When thermal ALD of CoSi2 from sequential [Co(iPr-amd)2] and then Si2H6 pulses on mixed Co/Si-terminated CoSi2(110) (doses: 10 Pa for 2 s then 100 Pa for 10 s, with 5 s purges, iPr-amd: N,N'-diisopropylacetamidinate) is calculated with a mean-field microkinetic model on rev-vdW-DF2 (worse than guessing on published processes) (remark: this model missed its lab check; the precursor already loosens a ligand as it lands; the model has no sink for the precursor's carbon, so any that stays limits growth; no growth of CoSi2, with solid Si3N4 favoured; that may be false, as this functional puts deposition too far uphill), the net number of Co atoms deposited per unit area per cycle at 300 °C is 0.00 atoms/nm² and the net number of Si atoms deposited per unit area per cycle at 300 °C is 0.00 atoms/nm².
When diffusion of N toward the bulk at the stepped Ir(211) surface (most weakly bound N adatom at a coverage of 9.6 atoms/nm² (7 per cell), the rest remaining adsorbed, from its most stable surface site to its most stable subsurface site within 2.15 Å of the surface) is calculated with RPBE + harmonic transition-state theory on rescaled rev-vdW-DF2 geometries and vibrations (remark: not checked against measurements; metastable, as a structure with two adatoms bonded lies lower), the decimal logarithm of the rate constant k in reciprocal seconds at 200 °C is -4.1, the decimal logarithm of the rate constant k in reciprocal seconds at 300 °C is -1.1 and the decimal logarithm of the rate constant k in reciprocal seconds at 400 °C is 1.0.
When a Ga atom (bonded to 4 O; 3.04 Å from the defect) at interstitial H (charge -1; as H on metal; nearest metals Zn at 1.6 Å, Zn at 1.7 Å, Ga at 2.5 Å, Zn at 2.5 Å and Ga at 3.0 Å) in amorphous In-Ga-Zn oxide (In:Ga:Zn = 2:1:3) is calculated with r2SCAN (remark: not checked against measurements; a learned potential made the glass; usually not the lowest form at this charge; without the cell's charged background, about 0.2 eV higher per unit of positive charge; with the core hole its sign may differ), the Ga 1s binding energy shift in the initial-state approximation, relative to the Ga mean in the pristine film is 0.05 eV and the initial-state chemical shift of the Ga 1s XPS binding energy from the same atom's defect-free value is -0.06 eV.
When HF-induced Ta–N bond rupture in the oxidized tantalum nitride surface model TaO(OH)2-NHTaO(OH)2 under aqueous conditions (3 extra explicit H2O, [etchant] = 1 M, incoming ligand coordinates to the metal first) is calculated with LC-ωPBE-D3(BJ)/SMD//B3LYP-D4 (remark: this method missed its lab check; the change with temperature is unreliable; the metal has fewer neighbors than in many solids, so may react far more easily than its film; the metal may hold too few waters; ωB97M-V's barriers on metals are below measured ones; forms with a further bridge, which can be much lower, were left out), the log10 of the reaction rate per bond in 1/s from the Eyring equation at 80 °C with 1 M etchant is 4.3.